First-principles data

With PET-OMAD-S (machine-learned potential), we obtain for rhombohedral Hg3Zn2STe4 (R3m, #160) (remark: without LO-TO splitting) a maximum zone-center phonon frequency (no LO-TO splitting) of 260 cm⁻¹.